Simulation summary

| Crystal | Space group | Functional | Remark | ΔH_mix relative to InAl4Sb5 (Imm2) and InGa4Sb5 (Imm2) [meV/atom] |
|---|---|---|---|---|
| indium aluminum gallium antimonide InAl3GaSb5 | #8 | r²SCAN+D4 | doubtful: it includes the strain energy of another functional's geometry | 1.486 |